DFT results

According to r2SCAN, rock-salt zirconium carbide (Fm-3m, No. 225) (+3% biaxial strain parallel to (110), zero out-of-plane strain) has an avg. NN distance r_NN of 2.391 Å, a distance from carbon to the closest atom in its first coordination shell of 2.391 Å and a maximum first-shell bond length around carbon of 2.426 Å.
According to r2SCAN, cesium hydrosulfide (CsHS) (P21/m, No. 11) (+0.5% equibiaxial strain in (010)) has a unit cell dimension a of 4.904 Å, a b lattice parameter of 5.370 Å, a cell length c of 7.301 Å, a density ρ of 2.933 g/cm3, an avg. NN distance r_NN of 1.974 Å and a distance from sulfur to the closest atom in its first coordination shell of 1.344 Å.
According to r2SCAN+D3(BJ), SbOCl2Br (C2/m) has a density ρ of 3.977 g/cm3, an avg. NN distance r_NN of 2.240 Å, a unit cell dimension a of 13.08 Å, a b lattice parameter of 3.788 Å, a cell length c of 11.34 Å and an interaxial angle β in the conventional cell of 121.0 degrees.
According to r2SCAN-L, GaPSSe3 (P1, No. 1) has a m_e* of 0.81 m0.
At the HISS level, cupric oxide (CuO) (F-43m, No. 216) (uniaxially strained by -1.2% along [110]) shows a theoretical VBM–CBM gap of 0.00 eV.
According to PBE0, InGaS2 (C2/c, No. 15) has a theoretical direct gap E_g,dir of 1.772 eV.
At the CHGNet 0.3.0 (machine-learned potential) level, ZrNi2P2 (I4/mmm, No. 139) (+1% biaxial strain parallel to (100), zero out-of-plane strain) (remark: without LO-TO splitting) shows a highest phonon wavenumber at q = 0 (without LO–TO splitting) of 300 cm⁻¹.
At the r2SCAN level, hexagonal niobium diboride (-1.6% equibiaxial strain in (10-10)) shows an atomic volume of 9.0 Å3/atom.
According to PBEsol, CoGaGe (F-43m, No. 216) (remark: without LO-TO splitting) has a highest phonon wavenumber at q = 0 (without LO–TO splitting) of 227 cm⁻¹.
At the r2SCAN level, Sr2YAgTe4 (P2/m, No. 10) shows a theoretical direct gap E_g,dir of 1.229 eV.
At the HSE06 level, TiS (P63/mmc) (-2.4% biaxial strain in the (10-10) plane, other dimensions held) shows a minimum optical phonon frequency ω_min at the Γ point (imaginary modes negative) of 280.3 cm⁻¹.
According to optB88-vdW, Cu3Si2 (R-3m, No. 166) has a theoretical VBM–CBM gap of 0.00 eV.
At the PET-OMat-S (machine-learned potential) level, YFeSi (P4/nmm, No. 129) shows an E_f of -0.64 eV per atom.
At the PBEsol level, TiW2CN2 (Amm2, No. 38) shows a near-Fermi-level density of states (DOS, window half-width ≈ 0.2 eV) of 0.073 states/eV per atom, a G_VRH of 252.4 GPa, a polycrystalline Young's modulus (Hill) of 611.9 GPa, a Poisson's ratio from the Hill-averaged bulk and shear moduli of 0.212, an aggregate compressional wave velocity V_P of 7.400 km/s and a transverse wave speed c_T in a polycrystalline solid of 4.472 km/s.
According to PET-OMat-S (machine-learned potential), CaCu2Ag2 (I4/mmm) has an E_f of -0.08 eV per atom.
According to HSE06, Zr4AuIn (P2/m) has a near-Fermi-level density of states (DOS, window half-width ≈ 0.4 eV) of 0.650 states/eV per atom.
According to HSE06, LiAu2SbS4 (I-4, No. 82) has a m_e* of 0.18 m0.
According to HSE06+D3(BJ), YBiO2I2 (P4mm) has an atomic volume of 22.8 Å3/atom.
According to MACE-MPA-0 (machine-learned potential), Pd2AuIn4 (C2/m, No. 12) ([010]–[001] shear strain: +3%) has an E_strained − E_unstrained of 1.470 meV/atom and a tangential stress of 0.697 GPa.
At the r2SCAN level, nickel carbide (Ni3C) (R-3c, No. 167) (uniaxially strained by -1% along [11-20]) shows a unit cell dimension a of 4.556 Å, a cell length c of 12.86 Å, a density ρ of 8.168 g/cm3, an avg. NN distance r_NN of 1.863 Å, a distance from nickel to the closest atom in its first coordination shell of 1.862 Å and a maximum first-shell bond length around nickel of 1.868 Å. When unstrained Ni3C (rhombohedral, R-3c) is measured, a = 4.553, c = 12.92 Å (hexagonal axes). When unstrained Ni3C (trigonal, R-3c) is measured, the density is 7.957 g/cm³.
According to PBEsol, ZnGa2SeS3 (Cm, No. 8) has a total (electronic + ionic) dielectric constant of 9.9.
According to PET-OMAD-S+D3(BJ) (machine-learned potential), MgCdHg2Se4 (P3m1, No. 156) has a second-order elastic constant C44 of 9.75 GPa, a Poisson's ratio from the Hill-averaged bulk and shear moduli of 0.403, an aggregate compressional wave velocity V_P of 3.226 km/s, a transverse wave speed c_T in a polycrystalline solid of 1.301 km/s and a Debye temperature derived from elastic moduli of 146.1 K.
At the r2SCAN0 level, InGa3P4 (P3m1, No. 156) (-3.6% biaxial strain parallel to (10-10), zero out-of-plane strain) shows a theoretical direct gap E_g,dir of 2.413 eV, an E_strained − E_unstrained of 40.84 meV/atom and an average in-plane stress (tensile positive) of -9.185 GPa.
At the r2SCAN level, InGa3As3N (Pm, No. 6) shows an atomic volume of 20.7 Å3/atom.